| compound | system | method | remark | result |
|---|---|---|---|---|
| hydroxylated (-111) surface of monoclinic HfO2 with 2.3 terminal and 2.3 bridging OH groups per nm² | F atom (bonded to Si, and to Hf of the surface) of intact adsorbed SiMe3F, adsorbate coverage of 0.76 per nm² | r2SCAN on r2SCAN+rVV10 geometries | at best metastable, as a reacted form is lower | Bader charge of F (ground state) -0.86 e; Bader charge of F (with the core hole, counting its charge) -0.07 e; adsorbate's gain of Bader electrons with the core hole (which overstates the charge transfer) 0.10 |
| O(2×2)/Ru(0001) surface with hcp-site O at 1/4 ML coverage | F atom (in F5W; bonded to W, and to Ru of the surface; one of 2 alike) of the adsorbed product of the step WF6 → WF5* + F*, adsorbate coverage of 0.99 per nm² | r2SCAN on r2SCAN+rVV10 geometries | the product may have lower forms | Bader charge of F (ground state) -0.68 e; Bader charge of F (with the core hole, counting its charge) -0.02 e; adsorbate's gain of Bader electrons with the core hole (which overstates the charge transfer) 0.57 |
| hydroxylated hexagonal La2O3(0001) (10.0 OH/nm²) | F atom (in F5W; bonded to W; F-W 1.90 Å; one of 2 alike) of the adsorbed product of the step O-H* + WF6 → O-WF5* + HF, adsorbate coverage of 0.83 per nm² | r2SCAN on r2SCAN+rVV10 geometries | one of several forms of this termination; the surface is metastable, as it has a lower form; the product may have lower forms | Bader charge of F (ground state) -0.64 e; range of the initial-state F 1s shifts over the like atoms (highest less lowest) 0.07 eV |